DFT-HSE06 gives Br substituting for Te (site 3 of 3) in Au2GaTe3 (Cc) (1 in 18) (remark: doubtful: it includes the strain energy of another functional's geometry) a substitution energy of -0.59 eV.